Relaxed structures from a DFT study of Cu on Al's site at the As core of the 90° Shockley partial in AlAs (F-43m)

They can include metastable forms and reference structures, such as a clean host or a free molecule. Learned potentials proposed many of the starting structures, and made any amorphous part.

The defect in the dipole's cell (Al287As288Cu, charge -2), relaxed in r2SCAN:
576
Lattice="19.6482 -19.728 0.0167 22.0094 19.728 -0.0284 0 0 16.0645" pbc="T T T"
Al 22.734 -16.018 0.01
As 15.678 -13.556 0.01
Al 18.007 -12.732 0.01
As 10.989 -10.261 0.023
As 17.978 -10.269 0.008
Al 20.305 -9.449 0.004
As 20.336 -6.987 0.009
Al 8.61 -6.119 0.017
As 29.594 -3.762 -0.001
As 8.518 -3.665 0.017
As 22.801 -3.699 0
Al 3.811 -2.859 0.009
Al 18.22 -2.871 -0.001
Al 1.097 0.419 0.013
Al 7.931 0.409 0.037
As 35.471 2.832 0.011
As 21.202 2.874 -0.006
Al 23.531 3.712 -0.008
Al 37.795 3.708 -0.014
Al 16.689 3.758 -0.003
As 30.651 6.124 0.041
As 16.754 6.198 0.004
As 23.638 6.173 -0.002
Al 19.048 7.002 -0.001
Al 25.966 6.992 0.005
Al 32.988 6.976 0.005
As 19.066 9.454 0.004
As 26 9.457 0.001
Al 14.446 10.219 0.029
Al 21.362 10.283 -0.004
Al 28.326 10.284 0.012
As 21.322 12.744 -0.009
As 28.299 12.75 -0.006
Al 16.714 13.476 0
Al 23.627 13.57 -0.012
As 23.51 16.029 -0.024
Al 18.871 16.825 -0.024
As 3.435 -0.413 0.071
Al 30.635 3.638 0.101
As 14.436 12.663 0.075
Al 31.905 -3.045 0.212
Al 13.98 0.615 0.249
As 32.47 -0.624 0.741
Al 11.654 0.609 1.358
As 34.772 -0.622 1.751
As 12.261 -3.574 1.858
As 28.85 -0.477 1.939
Al 24.384 0.422 1.93
As 10.97 2.932 1.918
As 16.975 -16.843 2.014
Al 19.29 -16.013 2.017
As 19.175 -13.556 2.015
As 26.068 -13.521 1.988
Al 14.477 -12.76 2.02
Al 21.49 -12.732 2.012
As 14.475 -10.277 2.014
As 21.455 -10.275 2.01
As 28.339 -10.271 1.991
Al 30.66 -9.521 2.003
Al 9.828 -9.394 2.035
Al 16.815 -9.447 2.017
Al 23.769 -9.446 2.005
As 30.638 -7.09 2.017
As 16.854 -6.978 2.022
As 23.794 -6.99 2.007
As 9.841 -6.902 2.023
Al 19.196 -6.161 2.016
Al 26.116 -6.195 1.989
Al 12.193 -6.056 1.952
As 5.03 -3.666 2.026
As 19.336 -3.697 2.019
As 26.2 -3.726 1.998
Al 35.138 -3.059 2.015
Al 28.513 -2.95 1.999
Al 21.682 -2.864 2.001
Al 14.708 -2.816 1.984
As 22.03 -0.41 1.986
Al 17.553 0.407 2.03
Al 39.314 0.431 1.969
As 4.228 2.874 1.998
As 17.772 2.868 2.005
As 24.699 2.878 1.992
Al 34.191 3.584 2.021
Al 20.074 3.703 2.006
Al 27.064 3.683 2.003
Al 6.493 3.763 1.961
Al 13.238 3.794 1.97
As 34.148 6.085 2.004
As 13.298 6.224 2.005
As 20.18 6.163 2.007
As 27.142 6.156 2.01
Al 8.72 7.021 1.953
Al 15.603 6.987 2.014
Al 22.487 7 2.007
As 15.613 9.428 2.03
As 22.523 9.463 2.006
As 29.514 9.454 2.022
Al 17.904 10.25 2.015
Al 24.837 10.294 2.007
As 17.873 12.705 2.017
As 24.811 12.758 1.999
Al 20.155 13.546 2.003
Al 27.13 13.599 2.004
As 20.034 16.006 1.986
Al 22.319 16.851 1.983
As 21.985 19.306 1.985
Al 32.928 -6.323 2.12
Al 7.357 -2.786 2.059
As 15.276 -0.423 2.061
Al 4.643 0.429 2.054
Al 29.486 6.967 2.052
As 7.023 -0.339 2.178
As 31.763 2.781 2.155
As 32.883 -3.879 2.259
Al 31.079 0.4 2.476
As 11.798 -0.386 3.675
Al 11.206 -2.755 3.928
As 38.111 -0.425 3.92
Al 27.709 0.407 3.897
Al 35.727 0.409 3.885
Al 9.869 3.79 3.949
As 20.443 -16.849 4.024
Al 22.746 -16.019 4.027
As 15.677 -13.565 4.023
As 22.633 -13.564 4.021
Al 18.006 -12.739 4.022
Al 24.935 -12.735 4.014
As 10.99 -10.272 4.035
As 17.981 -10.277 4.02
As 24.89 -10.286 4.015
Al 20.308 -9.454 4.018
Al 27.2 -9.491 4.007
Al 13.316 -9.399 4.014
As 27.185 -7.052 4.014
As 20.347 -6.994 4.017
As 13.335 -6.909 3.993
Al 29.508 -6.35 4.023
Al 22.671 -6.166 4.014
Al 15.697 -6.122 4.026
Al 8.684 -6.001 4.034
As 29.484 -3.923 4.008
As 36.278 -3.778 4.047
As 15.806 -3.656 4.035
As 22.793 -3.704 4.01
As 8.715 -3.486 4.038
Al 3.791 -2.868 4.024
Al 18.193 -2.853 4.022
Al 25.118 -2.888 4.005
As 3.442 -0.417 4.016
As 25.406 -0.424 3.975
Al 1.121 0.425 3.998
Al 14.097 0.39 4.037
Al 20.929 0.419 4.026
As 28.214 2.84 4.033
As 14.329 2.858 3.963
As 21.214 2.876 4.011
As 35.448 2.856 4.009
As 7.566 3.015 3.996
Al 16.626 3.685 4.005
Al 23.543 3.71 4.003
Al 37.79 3.699 3.987
As 16.725 6.142 4.019
As 9.859 6.232 3.958
As 23.651 6.177 4.011
Al 12.159 7.016 4.007
Al 19.025 6.97 4.014
Al 25.978 7.007 4.014
Al 32.989 6.963 4.019
As 12.15 9.448 4.016
As 19.056 9.427 4.017
As 26.022 9.48 4.012
Al 14.462 10.204 4.046
Al 21.354 10.268 4.014
Al 28.353 10.326 4.022
As 21.321 12.729 4.009
As 28.36 12.813 4.008
Al 16.716 13.49 4.031
Al 23.621 13.561 4.005
As 23.496 16.019 3.993
Al 18.871 16.846 3.985
As 18.585 -0.41 4.079
As 30.647 6.111 4.082
As 14.447 12.639 4.091
Al 30.621 3.624 4.152
Al 31.698 -3.062 4.268
Al 8.047 0.618 4.271
As 31.187 -0.633 4.803
Al 10.369 0.606 5.381
As 28.876 -0.626 5.781
As 34.802 -0.487 5.928
Al 39.295 0.419 5.937
As 10.98 2.937 5.936
As 16.955 -16.852 6.025
Al 19.278 -16.023 6.03
As 19.166 -13.564 6.032
As 26.066 -13.52 6.038
Al 14.511 -12.722 6.031
Al 21.484 -12.741 6.031
As 14.49 -10.251 6.019
As 21.447 -10.283 6.029
As 28.341 -10.271 6.021
Al 23.761 -9.456 6.026
Al 30.656 -9.5 6.048
Al 9.829 -9.398 6.042
Al 16.828 -9.439 6.026
As 16.867 -6.977 6.019
As 23.779 -7.003 6.025
As 9.84 -6.906 6.038
Al 19.205 -6.162 6.022
Al 26.101 -6.224 6.04
Al 12.19 -6.057 6.022
As 26.161 -3.766 6.024
As 5.007 -3.697 6.024
As 19.345 -3.703 6.019
As 12.251 -3.571 6.023
Al 28.478 -3.056 6.023
Al 35.113 -2.959 6.04
Al 21.689 -2.87 6.022
Al 7.321 -2.803 6.029
As 22.045 -0.419 6.026
Al 24.366 0.434 6.006
As 4.218 2.879 6.025
As 17.748 2.864 6.02
As 24.684 2.888 6.019
Al 13.27 3.723 5.979
Al 20.064 3.692 6.016
Al 27.035 3.708 6.018
Al 6.493 3.762 6.03
As 13.293 6.17 5.999
As 20.174 6.156 6.023
As 27.133 6.174 6.027
As 34.194 6.161 6.026
Al 8.722 7.016 5.981
Al 15.593 6.969 6.028
Al 22.484 6.989 6.019
As 22.519 9.452 6.021
As 29.51 9.469 6.036
Al 17.904 10.234 6.026
Al 24.833 10.28 6.02
As 17.883 12.685 6.024
As 24.801 12.742 6.013
Al 20.158 13.551 6.013
Al 27.119 13.576 6.011
As 20.035 16.015 5.997
Al 22.322 16.858 5.999
As 22.001 19.318 5.973
As 30.635 -7.064 6.051
Al 32.937 -6.316 6.117
Al 14.669 -2.793 6.063
As 6.748 -0.406 6.103
Al 4.475 0.419 6.063
Al 17.385 0.417 6.072
Al 34.27 3.693 6.053
Al 29.475 6.988 6.065
As 15.611 9.413 6.05
As 32.9 -3.869 6.202
As 14.998 -0.349 6.185
As 31.941 2.829 6.175
Al 32.584 0.44 6.498
As 10.222 -0.403 7.681
Al 10.839 -2.78 7.936
Al 27.95 0.421 7.918
Al 35.951 0.39 7.892
As 20.432 -16.852 8.041
Al 22.734 -16.018 8.044
As 15.678 -13.557 8.042
As 22.635 -13.559 8.039
Al 18.007 -12.733 8.042
Al 24.928 -12.691 8.034
As 17.977 -10.27 8.039
As 24.903 -10.246 8.035
Al 13.325 -9.424 8.032
Al 20.305 -9.45 8.038
Al 27.223 -9.441 8.041
As 13.367 -6.951 8.008
As 20.336 -6.988 8.033
As 27.237 -6.993 8.048
Al 22.662 -6.166 8.037
Al 8.61 -6.12 8.05
Al 15.72 -6.147 8.032
As 36.273 -3.803 8.026
As 8.518 -3.665 8.05
As 15.856 -3.691 8.027
As 22.8 -3.699 8.031
Al 3.811 -2.859 8.042
Al 18.22 -2.871 8.033
Al 25.135 -2.88 8.039
As 18.589 -0.428 8.026
As 25.568 -0.422 7.952
As 38.259 -0.436 7.975
Al 1.097 0.419 8.046
Al 20.91 0.42 8.015
As 35.47 2.831 8.043
As 7.629 2.88 8.01
As 21.202 2.874 8.027
As 28.244 2.868 8.002
As 14.406 3.012 8.016
Al 23.531 3.712 8.027
Al 37.794 3.707 8.018
Al 9.885 3.774 7.951
Al 16.689 3.757 8.031
As 9.854 6.212 7.985
As 16.754 6.198 8.04
As 23.638 6.173 8.032
Al 12.163 6.985 8.007
Al 19.048 7.002 8.033
Al 25.966 6.992 8.038
Al 32.988 6.976 8.037
As 12.154 9.412 8.022
As 19.066 9.454 8.04
As 26 9.457 8.034
Al 21.362 10.283 8.029
Al 28.326 10.284 8.045
As 21.323 12.744 8.026
As 28.299 12.75 8.027
Al 16.714 13.472 8.024
Al 23.627 13.57 8.022
As 23.51 16.029 8.008
Al 18.873 16.825 8.01
As 10.989 -10.262 8.055
Al 29.576 -6.25 8.102
As 29.592 -3.761 8.069
As 3.435 -0.413 8.103
Al 7.931 0.409 8.07
Al 30.635 3.635 8.134
As 30.652 6.121 8.071
Al 14.447 10.217 8.056
As 14.438 12.659 8.106
Al 31.904 -3.046 8.279
Al 13.98 0.615 8.283
As 32.468 -0.623 8.784
Al 11.653 0.61 9.391
As 34.773 -0.628 9.783
As 12.261 -3.573 9.89
As 16.973 -16.844 10.046
Al 19.288 -16.014 10.05
As 19.173 -13.558 10.047
As 26.07 -13.522 10.023
Al 21.487 -12.734 10.047
As 14.475 -10.276 10.046
As 21.452 -10.278 10.042
As 28.344 -10.264 10.04
Al 30.655 -9.456 10.032
Al 16.815 -9.447 10.049
As 23.785 -6.991 10.033
Al 19.199 -6.163 10.047
Al 12.194 -6.056 9.985
As 26.214 -3.738 10.033
Al 21.685 -2.868 10.038
Al 14.709 -2.815 10.018
As 28.855 -0.471 9.969
As 22.033 -0.413 10.018
Al 24.389 0.42 9.969
Al 39.312 0.43 10.003
As 4.228 2.872 10.031
As 10.97 2.933 9.952
As 17.772 2.869 10.039
As 24.701 2.877 10.024
Al 20.074 3.704 10.04
Al 27.067 3.682 10.036
Al 6.493 3.764 9.995
Al 13.236 3.801 10.002
As 34.149 6.087 10.036
As 13.293 6.231 10.039
As 20.18 6.164 10.042
As 27.143 6.155 10.041
Al 8.718 7.038 9.991
Al 15.598 6.993 10.047
Al 22.487 7 10.041
As 22.521 9.463 10.04
Al 17.895 10.253 10.047
Al 24.836 10.293 10.04
As 24.809 12.758 10.033
Al 20.147 13.545 10.035
Al 27.129 13.598 10.037
As 20.033 16.006 10.02
Al 22.318 16.849 10.015
As 21.984 19.304 10.016
Al 14.478 -12.759 10.052
Al 9.829 -9.394 10.067
Al 23.765 -9.444 10.05
As 30.606 -7.068 10.1
As 16.857 -6.978 10.052
As 9.842 -6.901 10.055
Al 32.87 -6.346 10.144
Al 26.122 -6.218 10.094
As 5.029 -3.666 10.058
As 19.338 -3.699 10.05
Al 35.124 -3.07 10.052
Al 28.537 -2.955 10.116
Al 7.356 -2.786 10.091
As 15.276 -0.422 10.096
Al 4.643 0.428 10.086
Al 17.553 0.408 10.065
Al 34.19 3.587 10.054
Al 29.487 6.966 10.083
As 15.605 9.433 10.066
As 29.515 9.454 10.054
As 17.862 12.706 10.05
As 7.023 -0.34 10.21
As 31.766 2.785 10.187
As 32.881 -3.894 10.307
Al 31.074 0.407 10.522
As 11.798 -0.386 11.707
Al 27.719 0.408 11.932
Al 35.724 0.408 11.918
Al 24.928 -12.735 12.046
As 24.889 -10.297 12.047
Al 13.317 -9.397 12.047
Al 27.183 -9.423 12.039
As 20.344 -6.996 12.049
As 27.246 -7.031 12.047
As 13.338 -6.908 12.026
Al 22.671 -6.174 12.046
As 29.484 -4.028 12.03
As 22.798 -3.709 12.042
Al 25.131 -2.899 12.036
Al 11.206 -2.755 11.96
As 3.441 -0.418 12.049
As 25.414 -0.43 12.008
As 38.109 -0.425 11.953
Al 1.119 0.422 12.03
As 14.326 2.864 11.995
As 21.216 2.874 12.043
As 35.447 2.857 12.041
As 7.566 3.015 12.028
Al 16.623 3.689 12.038
Al 23.545 3.708 12.036
Al 37.788 3.699 12.019
Al 9.868 3.797 11.981
As 9.858 6.235 11.99
As 23.652 6.176 12.043
Al 12.151 7.042 12.039
Al 19.021 6.973 12.047
Al 25.979 7.004 12.046
As 19.05 9.43 12.05
As 12.133 9.466 12.048
As 26.023 9.478 12.044
Al 21.348 10.269 12.047
As 21.314 12.73 12.041
As 28.36 12.813 12.04
Al 23.616 13.56 12.038
As 23.495 16.018 12.025
Al 18.867 16.845 12.018
As 20.439 -16.853 12.056
Al 22.742 -16.023 12.059
As 15.676 -13.566 12.055
As 22.628 -13.571 12.053
Al 18.005 -12.74 12.054
As 10.991 -10.27 12.067
As 17.98 -10.278 12.052
Al 20.306 -9.456 12.05
Cu 29.502 -6.382 12.055
Al 15.701 -6.122 12.058
Al 8.684 -6.001 12.067
As 36.276 -3.778 12.081
As 15.807 -3.656 12.067
As 8.715 -3.486 12.071
Al 3.79 -2.869 12.057
Al 18.196 -2.855 12.055
As 18.587 -0.412 12.111
Al 14.096 0.394 12.07
Al 20.932 0.417 12.058
As 28.216 2.844 12.066
As 16.72 6.147 12.052
As 30.649 6.114 12.115
Al 32.99 6.965 12.051
Al 14.44 10.22 12.078
Al 28.353 10.326 12.053
As 14.425 12.65 12.123
Al 16.69 13.488 12.064
Al 30.622 3.627 12.184
Al 31.627 -3.081 12.293
Al 8.047 0.618 12.303
As 31.187 -0.628 12.84
Al 10.369 0.608 13.413
As 28.88 -0.623 13.817
As 28.345 -10.261 14.036
Al 23.756 -9.454 14.045
As 30.607 -7.037 14.027
Al 26.107 -6.247 14
Al 28.497 -3.071 13.97
Al 21.693 -2.873 14.05
As 34.799 -0.484 13.962
Al 24.371 0.431 14.033
Al 39.293 0.419 13.968
As 10.98 2.938 13.967
Al 13.268 3.733 14.011
Al 20.064 3.693 14.046
As 13.287 6.18 14.03
Al 8.72 7.035 14.008
Al 22.484 6.989 14.05
As 24.8 12.742 14.044
Al 20.148 13.55 14.046
Al 27.118 13.576 14.042
As 20.033 16.015 14.029
Al 22.32 16.857 14.031
As 22 19.316 14.006
As 16.954 -16.853 14.057
Al 19.276 -16.025 14.062
As 19.164 -13.566 14.065
As 26.068 -13.52 14.067
Al 14.513 -12.719 14.063
Al 21.481 -12.742 14.061
As 21.444 -10.285 14.061
As 14.492 -10.249 14.051
Al 9.829 -9.397 14.075
Al 16.829 -9.438 14.059
Al 30.65 -9.431 14.08
As 16.869 -6.977 14.053
As 23.77 -7.003 14.064
As 9.841 -6.905 14.071
Al 19.209 -6.163 14.056
Al 12.191 -6.057 14.054
As 26.172 -3.778 14.052
As 5.006 -3.697 14.056
As 19.347 -3.704 14.052
As 12.252 -3.57 14.055
Al 35.096 -2.96 14.065
Al 7.321 -2.803 14.062
Al 14.669 -2.793 14.094
As 6.748 -0.407 14.135
As 22.049 -0.421 14.058
Al 4.475 0.418 14.095
Al 17.385 0.417 14.103
As 4.219 2.878 14.056
As 17.748 2.865 14.05
As 24.686 2.887 14.051
Al 27.038 3.706 14.051
Al 34.272 3.699 14.085
Al 6.493 3.764 14.061
As 20.173 6.156 14.053
As 27.134 6.173 14.061
As 34.197 6.166 14.058
Al 15.587 6.977 14.061
Al 29.475 6.989 14.098
As 15.601 9.421 14.081
As 22.518 9.452 14.052
As 29.511 9.47 14.068
Al 17.895 10.237 14.059
Al 24.833 10.28 14.051
As 17.871 12.688 14.057
Al 32.879 -6.334 14.155
As 32.892 -3.874 14.212
As 14.998 -0.348 14.216
As 31.945 2.843 14.21
Al 32.58 0.453 14.52
As 10.222 -0.403 15.713
Al 27.956 0.417 15.935
Al 35.952 0.392 15.919
Al 27.223 -9.441 16.04
As 13.367 -6.951 16.041
Al 29.578 -6.252 16.038
Al 25.135 -2.878 16.04
Al 10.838 -2.78 15.968
As 25.569 -0.42 15.986
As 38.259 -0.435 16.008
Al 20.911 0.42 16.044
As 7.63 2.881 16.042
As 28.245 2.865 16.041
As 14.406 3.012 16.045
Al 9.885 3.775 15.981
As 9.854 6.213 16.01
Al 12.163 6.988 16.044
As 12.152 9.415 16.048
As 20.432 -16.852 16.073
As 22.635 -13.559 16.07
Al 24.928 -12.691 16.059
As 24.903 -10.246 16.059
Al 13.325 -9.424 16.064
As 27.238 -6.993 16.05
Al 22.663 -6.166 16.063
Al 15.721 -6.147 16.064
As 36.27 -3.8 16.053
As 15.856 -3.691 16.059
As 18.589 -0.428 16.057
